RPBE gives N2H4 on clean TiN(100) (intact molecule, surface coverage 0.86 nm^-2) (remark: the program warned about an electronic state) a shortest bond from adsorbate N to surface Ti of 2.39 Å.